Calculated properties

At the rVV10 level, the lithium thallium zinc selenide LiTlZnSe2 (P3m1, #156) shows a calculated widest gap near the Fermi level of 0.461 eV and a calculated gap between filled and empty levels of 0.461 eV.